With rVV10, we obtain for Ag2Ga2STe3 [#156] (cell parameters taken from In2Ga2STe3) a lowest optical-branch frequency at the BZ center (negative for an imaginary mode) of -36.58 cm-1.

Calculations on GaPSe4 [P-42c] (at 1.5 GPa) with rVV10 yield a lowest optical-branch frequency at the BZ center (negative for an imaginary mode) of 46.75 cm-1.

Calculations on Hf2V3Pt [#166] (+0.75% [0001] uniaxial strain) with r²SCAN yield a lowest optical-branch frequency at the BZ center (negative for an imaginary mode) of 111.1 cm-1.

Calculations on Lu4P3Sb [#65] with PET-OMat-S (machine-learned potential) yield a lowest optical-branch frequency at the BZ center (negative for an imaginary mode) of 66.87 cm-1.

With MACE-MPA-0 (machine-learned potential), we obtain for Nb3Ru2Mo4 [#164] a lowest optical-branch frequency at the BZ center (negative for an imaginary mode) of 99.70 cm-1.

Calculations on H5NCl2 [#44] with r²SCAN+D3(BJ) yield a lowest optical-branch frequency at the BZ center (negative for an imaginary mode) of 91.24 cm-1.

Calculations on delta-AuSn [P63/mmc] (-1% uniaxial strain along [0001]) with rev-vdW-DF2 yield a lowest optical-branch frequency at the BZ center (negative for an imaginary mode) of 46.61 cm-1.

Calculations on MgPtAgIn [#216] (cell parameters taken from MgPtCuIn) with r²SCAN yield a lowest optical-branch frequency at the BZ center (negative for an imaginary mode) of 106.7 cm-1 and a conduction-electron mean free path at 300 K of 20.11 nm.

Calculations on Ni5SbTe2 [#139] (under 4 GPa) with rVV10 yield a lowest optical-branch frequency at the BZ center (negative for an imaginary mode) of 70.35 cm-1.

Calculations on Cu2VTeS3 [Cm] (+0.75% biaxial strain in the (001) plane) with rVV10 yield a lowest optical-branch frequency at the BZ center (negative for an imaginary mode) of 72.46 cm-1.

With PBEsol, we obtain for SnGeSi4 [#156] (-0.8% [0001] uniaxial strain) a lowest optical-branch frequency at the BZ center (negative for an imaginary mode) of 38.45 cm-1.

With LDA, we obtain for PbCdSn2Se4 [P2/m] (-0.8% biaxial strain in the (001) plane) a lowest optical-branch frequency at the BZ center (negative for an imaginary mode) of 38.25 cm-1.

With PBEsol, we obtain for V3N [#182] a lowest optical-branch frequency at the BZ center (negative for an imaginary mode) of 108.3 cm-1.

Calculations on Re3SnGe2 [#191] (cell parameters taken from Mn3SnGe2) with HSE12s (remark: doubtful: it relaxed to a cell whose proportions differ from the given one's by over 8%) yield a lowest optical-branch frequency at the BZ center (negative for an imaginary mode) of -130.2 cm-1.

Calculations on A15 Ti3Pt (+3% shear deformation between [001] and [110]) with r²SCAN yield a lowest optical-branch frequency at the BZ center (negative for an imaginary mode) of 114.0 cm-1.

With r²SCAN, we obtain for WPtCd [#129] ((001) biaxial strain, ε = -3%) a lowest optical-branch frequency at the BZ center (negative for an imaginary mode) of 32.52 cm-1.